Calculated properties

YB2C2 (I4/mcm); OFR2; N(E) within ~0.2 eV of EF: 0.168 states/eV per atom
yellow HgI2 (Cmc2_1), at 2 GPa; rVV10; lowest Γ-point phonon frequency excluding acoustic modes (imaginary reported as negative): 15.06 cm^-1
zinc-blende AlP, +3.6% uniaxial strain along [111]; DFT-LDA; lowest Γ-point phonon frequency excluding acoustic modes (imaginary reported as negative): 420.2 cm^-1; average ε∞: 8.410; direction-averaged n(0): 2.900; refractive index difference ne − no: 0.054 [experiment: unstrained AlP (sphalerite, F-43m): electronic permittivity = 7.5 (derived from refractive index measurements); unstrained AlP (zincblende, F-43m): refractive index = 3 (at 500 nm)]
AlGa3AsSb3 (Pmm2); rMGGAC; me*: 0.20 m_0
trigonal BaSi2 (P-3m1), +1.5% biaxial strain in the (10-10) plane; SOGGA; N(E) within ~0.2 eV of EF: 0.389 states/eV per atom; mean magnitude of the group velocity on the Fermi surface: 5.914 10⁵ m/s; ΔE vs. the undeformed cell: 3.845 meV per atom; mean in-plane stress σ∥ (positive = tensile): 1.530 GPa
ZnHfN2 (I-42d), +2.4% biaxial strain in the (001) plane; DFT (r2SCAN); relative change in the (001) interplanar spacing: -3.011 %
Fe2Pd4CuPt (Cmmm); DFT (PBEsol); enthalpy of mixing ΔH_mix from the I4/mmm end members FePd2Cu and FePd2Pt: 4.306 meV per atom; VRH Poisson's ratio: 0.333; longitudinal acoustic velocity (polycrystalline average): 5.032 km s⁻¹; polycrystalline transverse sound velocity: 2.515 km s⁻¹; Debye temperature derived from elastic moduli: 351.4 K
CaZrB4 (P6/mmm); optB88-vdW; average volume per atom: 11 Å3/atom
WPt2Ni (I4/mmm); SOGGA11; ρλ perpendicular to the c-axis: 10.05 10⁻¹⁶ Ω m²; product of resistivity and electron mean free path along the c direction: 18.48 10⁻¹⁶ Ω m²
CuPtSb (F-43m); DFT (r2SCAN); ρ(300 K): 27 μΩ-cm
Cu2CdSnTe4 (I-42m); DFT (r2SCAN); computed VBM–CBM gap: 0.2 eV
Ti3Sn (Pm-3n); PBEsol+DMFT; maximum PM-phase persistent d-shell moment: 0.346 Bohr magnetons; max. instantaneous d moment: 1.699 Bohr magnetons; quasiparticle mass renormalisation: 1.350
K2Li2HfSe4 (C2/m); SOGGA; lowest Γ-point phonon frequency excluding acoustic modes (imaginary reported as negative): 59.29 cm^-1
ZnCdSb4 (Pc); hybrid DFT (HSE06); computed VBM–CBM gap: 1.2 eV
Ti2NbAu (P4/mmm); DFT (r2SCAN); N(E) within ~0.2 eV of EF: 1.037 states/eV per atom; mean magnitude of the group velocity on the Fermi surface: 3.403 10⁵ m/s
Ta3Mo5 (Fmmm); WC; average volume per atom: 16 Å3/atom